{"formula": "gaseous ZnMe(NiPr2)", "xc": "PBE0-D3(BJ)", "magnitude of the dipole moment [D]": 0.28, "energy of the highest occupied molecular orbital [eV]": -5.58, "calculated E_LUMO − E_HOMO [eV]": 5.30, "ZPVE [kJ mol⁻¹]": 601.8, "entropy at 298 K and standard pressure [J/(mol K)]": 478, "harmonic wavenumber of the strongest infrared band [cm-1]": 3125}
{"formula": "SiO₂ etching by aqueous HF₂⁻ plus NH₄⁺ (cluster Si(OH)₃-OSi(OH)₃, Si-O bond broken)", "case": "1 M pre-complexed etchant, +3 explicit H2O, associative route", "xc": "PBE0-D3(BJ)/SMD//B3LYP-D4", "remark": "this method missed its lab check; in ωB97M-V/SMD it lies below a neighboring minimum, so is no barrier from that side", "G_rel of the 2nd TS (2 H transfers, T = 25 °C, zero at isolated reactants) [kJ mol⁻¹]": 28.3}